Sn3Te (P4/mmm, #123), Sb_{Sn} defect (next to 4 Sn and 2 Te), 1 in 24 | AM05 (remark: doubtful: it includes the strain energy of another functional's geometry) | substitution energy 0.12 eV
BrI3Mg2 (Pm, #6), neutral V_{I} defect (site 3 of 3), 24-atom cell | rVV10 | net spin moment of the cell 1 μB | largest spin moment on one atom 0.091 μB
AlCo2Zr (Fm-3m, #225), Ga_{Al} defect, 1 in 8 | r2SCAN+rVV10 | substitution energy 0.30 eV
SnZr2 (I4/mmm, #139), (101) face, 13.8 Å film | WC | calculated band gap 0.00 eV
Cd5HgSeTe5 (P3m1, #156), neutral Te_{i} defect, 36-atom cell, from the pure elements | r²SCAN | defect formation energy 1.21 eV
Cr8Ru5 (R-3m, #166), (10-11) face, 7.9 Å film | PBEsol | density of states within about 0.2 eV of the Fermi level 1.221 states/eV per atom
Ag2Au3Cu12Zn10 (Fmm2, #42), middle pair | HSE06 (remark: doubtful: it includes the strain energy of another functional's geometry) | interaction energy of the pair (negative for attraction) -0.113 eV
BPtV (Cmcm, #63) | SevenNet-0 (machine-learned potential) | shear modulus (Hill average) 62.83 GPa | Young's modulus (Hill average) 175.7 GPa | Poisson's ratio (Hill average) 0.398 | longitudinal speed of sound in a polycrystal 5.473 km/s | transverse speed of sound in a polycrystal 2.254 km/s | elastic Debye temperature 336.5 K
MgO2Sn (Pmm2, #25), isolated sheet, 2 layers | r2SCAN+rVV10 (remark: doubtful) | ionization potential 3.90 eV
Pb7S5Se2 (P-1) | r²SCAN | volume 27.4 Å³ per atom
CrSbSe (P2_13, #198) | r²SCAN | lattice constant a 6.403 Å | density 6.396 g/cm³ | mean distance to the nearest neighbour 2.613 Å | shortest distance between two atoms 2.602 Å
Ag2CdGeSTe3 (P1, #1) | PET-OMat-S (machine-learned potential) | bulk modulus 39 GPa
chalcopyrite As2CdSi | r2SCANh | calculated widest gap near the Fermi level 1.536 eV | calculated gap between filled and empty levels 1.536 eV [experiment: band gap = 1.6 eV (chalcopyrite, 298 K)]
Cd7Se8Zn (Cm, #8), neutral V_{Se} defect (site 2 of 8), 32-atom cell | HSE06 | mean outward shift of the defect site's first shell of neighbours -0.241 Å | largest shift of a host atom 0.770 Å
AgInO8Se2 (C2/m, #12) | r²SCAN | mean distance from Se to its 4 nearest neighbours 1.658 Å
AuPdPtTi (I-4m2, #119), (100) face, 5.9 Å film | PBEsol | density of states within about 0.2 eV of the Fermi level 0.970 states/eV per atom